Computed values

Calculations on monoclinic Si2GeO6 (C2) (under biaxial strain of +1.6% in the (001) plane) with GGA-PBEsol yield a strain energy of 1.216 meV atom⁻¹ and an average in-plane stress (σxx + σyy)/2 (tensile > 0) of 1.154 GPa.
With GGA-PBE, we obtain for fluorite calcium difluoride (under biaxial strain of +1% in the (001) plane) an average electron effective mass of 0.55 mₑ.
Calculations on hexagonal tungsten(IV) sulfide (P63/mmc) (under biaxial strain of +1.2% in the (0001) plane) with GW (G0W0@PBE) yield a calculated E_gap of 1.3 eV. Experiment gives unstrained WS2 (P63/mmc) a band gap of 1.3 eV (approximate).
With SevenNet-0 (machine-learned potential), we obtain for a freestanding sheet of BO2N (+1% in-plane uniaxial strain perpendicular to the shortest lattice vector, other dimensions fixed) a strain energy of 0.583 meV atom⁻¹ and a uniaxial membrane stress (negative in compression) of 1.069 N/m.